Calculated properties

Pt diffusion along the Σ5 (310)[001] symmetric tilt grain boundary in fcc Cu
functional: RPBE
remark: the same calculation in r2SCAN missed its lab check
E_m of the Pt–vacancy complex on Cu sites, ∥ [001]: 0.72 eV
E_m of the Pt–vacancy complex on Cu sites, ∥ [1-30]: 0.84 eV
energy barrier for Pt interstitial or interstitialcy migration along [001]: 0.78 eV
energy barrier for Pt interstitial or interstitialcy migration along [1-30]: 0.92 eV